Computed values

According to HSE06, H_i defect in amorphous In-Sn oxide, cation ratio In:Sn = 5:1 (averaged over 10 sites, each with 2 In neighbours) (remark: a learned potential made the glass; probably too shallow; leaves out levels buried in the valence band) has a filled Kohn-Sham defect level of H relative to the conduction band minimum (CBM) in the -1 charge state of -1.46 eV.